r²SCAN predicts that an atomically thin sheet of FeTe (remark: doubtful) has an E_vac − E_F of 4.87 eV.